Computed values

Crystal; Symmetry; System; Theory; Result
Al (aluminum); Fm-3m, #225; pair of substitutional silicon (replacing aluminum) and interstitial oxygen atoms, 108-site supercell, pair distance 1.88 Å, no shared host neighbors, O coordinated to 3 Al; DFT-r2SCAN; nearest O–Al separation 1.89 Å
NbAl3; I4/mmm; O trapped at a vacancy of Al, the lowest of the inequivalent Al sites, O next to 4 Al and 1 Nb; DFT-r2SCAN; "nearest O–Al separation 1.89 Å; nearest O–Nb separation 2.18 Å; O distance to the closest unrelaxed Al site (occupied sites only) 1.81 Å; distance from O to the nearest Al vacancy 2.0 Å"